According to DFT (PBEsol), monoclinic PdPtIn₃ [P2/m, no. 10] has a DOS near EF (about ±0.2 eV) of 0.262 states/eV per atom. At the HSE12 level, orthorhombic La₆In₂AlGe [F222, no. 22] shows a DOS near EF (about ±0.2 eV) of 0.511 states/eV per atom. According to DFT (PBEsol), Ru2Sb3 [R-3c] has a DOS near EF (about ±0.2 eV) of 0.646 states/eV per atom. At the DFT (PBEsol) level, tetragonal MnCoAl₂ [P4/mmm, no. 123] (keeping the MnCoZn₂ lattice) shows a DOS near EF (about ±0.2 eV) of 0.661 states/eV per atom, a Fermi velocity averaged over the Fermi surface of 4.330 10⁵ m/s, a spin polarization ratio near the Fermi energy of -45.33 %, a highest spin moment of any atom of 2.515 μB, a magnetocrystalline anisotropy energy E_MCA (positive favors an easy axis) of 0.064 meV/atom and a uniaxial magnetocrystalline anisotropy constant Ku (positive for easy axis) of 0.839 MJ/m³.